Within r²SCAN+rVV10, the band of the Si-O stretch of O bonded to two Al and Si (one mode per cell) at the reacting site after the step O-H* + SiPh(OMe)3 → O-SiPh(OMe)2* + MeOH on hydroxyl-covered (0001) face of alpha-Al2O3 with 15.3 bridged OH groups/nm² (slab model with a cell area of 1.4 nm²) (remark: not checked against measurements; the product may have lower forms) is found to have an infrared intensity per cell for polarization perpendicular to the surface of 170 km/mol.